First-principles data

* monoclinic As2Se3 (C2/m), Li_i: DFT-HSE06 (remark: this charge state isn't settled) dNN(Li–Se) at q = -1 2.67 Å